Calculated properties

Formula; Case; Theory; Remark; Result
C–O bond scission in CO* to give C* + O* on Mo(110) at a precoverage of 10.7 O nm⁻²; slab area 1.12 × 10⁻¹⁴ cm² per cell; optB88-vdW//rev-vdW-DF2; "not checked against measurements; the layer has a lower arrangement that the search missed"; reaction energy with each species adsorbed separately -1.28 eV
methylated amorphous SiO2 with 2.8 × 10¹⁴ Si-CH3/cm² and 1.4 × 10¹⁴ OH/cm² (SiOCH model); "reaction hexyne → C6H10(CH3)* (in which the surface's Si-C bond parts, with what it took from the surface in brackets; hexyne = 3-hexyne), 1.45 nm² of surface per supercell"; optB88-vdW//r2SCAN+rVV10; "not checked against measurements; one patch of a glass that a learned potential made; the slab may have a lower form"; ΔE_rxn (separated reactants → adsorbed products) -0.53 eV